DFT results

[HSE] Zr5Ta3C4 (space group Cm): energy of formation = -0.69 eV/atom
[AM05] AlY3O6 (space group #148), neutral lithium at an interstitial site, periodic cell with 40 atoms: theoretical widest gap near the Fermi level = 4.517 eV, theoretical gap between filled and empty levels = 0.000 eV
[GGA-PBEsol] AgCaSr (space group #12): elastic Debye temperature = 174.2 K
[GGA-PBEsol] hexagonal YSi2: density of states within about 0.4 eV of the Fermi level = 0.521 states/eV per atom